{"formula": "LaYGa2O6", "sg": "P3m1", "xc": "DFT-PBEsol", "density ρ [g/cm^3]": 6.308, "⟨dNN⟩ [Å]": 2.163, "lattice constant a [Å]": 3.544, "unit-cell parameter c [Å]": 11.21, "⟨d⟩ from the Ga site to its 4 NNs [Å]": 2.066}
{"formula": "tetragonal perovskite BaTiO3", "xc": "DFT-PBEsol", "density ρ [g/cm^3]": 6.119, "⟨dNN⟩ [Å]": 2.083, "lattice constant a [Å]": 3.955, "unit-cell parameter c [Å]": 4.045, "⟨d⟩ from the Ba site to its 12 NNs [Å]": 2.819, "observed": "density = 6.02 g/cm³ (300 K), a = 3.992 Å (perovskite)"}